Computed values

Q: What does GGA-PBEsol give for tetragonal BeZn₃O₄ [I-42m, no. 121]?
A: The unit-cell parameter a is 4.373 Å and the cell length c is 8.624 Å.

Task: estimate the r²SCAN+rVV10 result for a 2D slab of monoclinic TiSnS₂Se₂ [Cm, no. 8] (2-layer slab) (remark: doubtful).
Answer: WF 5.99 eV

Task: estimate the r²SCAN result for zinc-blende CuCl(110) surface (t_film = 5.6 Å).
Answer: IP 5.50 eV

Task: estimate the r²SCAN result for orthorhombic Cd₅S₄Se(100) surface [Imm2, no. 44] (t_film = 4.2 Å).
Answer: γ_surf 0.37 J m-2

Q: What does GGA-PBE give for B20 MnGe?
A: The magnetization M is 0.99 μ_B/atom.
Experimentally, it has a saturation moment per atom of 0.95 μB (B20, in a saturating field, 5 K, approximate; field-induced technical saturation above about 13 T, helimagnet, magnetization curves).

Q: What does DFT-LDA give for orthorhombic LiGaS₂(100) surface [Pmn2₁, no. 31] (t_film = 5.7 Å)?
A: The IP is 6.20 eV.

Task: estimate the GGA-PBEsol result for monoclinic Ti₄MoN₅ [C2/m, no. 12].
Answer: DOS within ~0.4 eV of EF 0.411 states/eV per atom

Q: What does revTPSS give for the point defect Al_Si (site 1 of 5) in rhombohedral Ge₇Si₅ [R3, no. 146] (substituted fraction x = 1/10) (remark: doubtful: it includes the strain energy of another functional's geometry)?
A: The energy of substitution is 0.50 eV.

Q: What does TPSS give for a (010)-oriented film of Ga₂AlAsSb₂ (~9 Å slab cut parallel to the {100} planes of the tetragonal parent structure)?
A: The E_vac − E_CBM is 3.90 eV.

Task: estimate the GGA-PBE result for the point defect Va_Ga⁰ (site 1 of 3) in orthorhombic Ga₃Al₃NAs₅ [Pmm2, no. 25] (24-atom supercell) (remark: doubtful: the moment doesn't fit the electron count, so bands are partly filled on this k-mesh).
Answer: total spin moment per cell 1.13 μ_B and largest local spin magnetic moment μ_spin 0.377 μ_B

Task: estimate the r²SCAN result for the (10-10) surface of h-ZrRuP [P-62m] (5.6 Å film).
Answer: DOS within ~0.2 eV of EF 0.729 states/eV per atom

Q: What does GGA-PBE give for a neutral Be interstitial in BeSe [P63mc] (under -3% of biaxial strain in the (0001) plane, 36-atom cell, Se-rich) (remark: doubtful: it includes the strain energy of another functional's geometry)?
A: The E_f is 6.00 eV.

Q: What does GGA-PBE give for tetragonal Hf₅Te₄(001) surface [I4/m, no. 87] (t_film = 7.6 Å)?
A: The γ_surf is 1.15 J m-2.

Q: What does DFT-LDA give for trigonal GeBi₂Sb₂Te₇ [P3m1, no. 156]?
A: The c13 is 29.92 GPa, the c33 is 57.49 GPa and the c44 is 39.53 GPa.

Q: What does vdW-DF2 give for the (100) surface of SrZnPF [P4/nmm] (6.1 Å film) (remark: doubtful: it includes the strain energy of another functional's geometry)?
A: The γ_surf is 0.92 J m-2.

Q: What does PET-OMat-S (machine-learned potential) give for the (100) surface of TiVSi2 [Immm] (5.1 Å film)?
A: The γ_surf is 1.79 J m-2.

Task: estimate the r²SCAN result for Ag2InGaSe4 [I-4].
Answer: frequency of the highest optical mode at Γ in the computed cell 235.4 1/cm

Task: estimate the DFT-LDA result for fluorite-type NiSi₂(111) surface (t_film = 6.2 Å).
Answer: WF 4.60 eV
As measured, NiSi2 (Fm-3m) has a work function of 5.03 eV.

Q: What does GGA-PBE give for orthorhombic WMo₂(001) surface [Fmmm, no. 69] (t_film = 6.6 Å)?
A: The DOS within ~0.2 eV of EF is 0.939 states/eV per atom.

Task: estimate the DFT-LDA result for the point defect Cl_S (site 3 of 3) in a sheet of Hf₃TaS₃Se₅ (dopant: Cl, 16.7%).
Answer: WF 5.15 eV

Q: What does HSE06@PBE give for monoclinic Pb₆S₅Se(100) surface [C2/m, no. 12] (t_film = 12.6 Å)?
A: The E_vac − E_CBM is 3.36 eV.

Task: estimate the DFT-LDA result for orthorhombic CoNiSi₂(110) surface [Pmm2, no. 25] (t_film = 4.3 Å).
Answer: DOS within ~0.2 eV of EF 0.771 states/eV per atom and largest local spin magnetic moment μ_spin 0.000 μ_B

Task: estimate the PET-MAD-S 1.6 (machine-learned potential) result for hexagonal Nb₂BP [P6₃/mmc, no. 194].
Answer: cell volume per atom 14.2 Å^3/atom

Task: estimate the HSE06@PBE result for MgCd3Zn4O8 [P3m1].
Answer: calculated widest DOS gap near the Fermi level EF 1.998 eV and calculated HOMO-LUMO gap 1.998 eV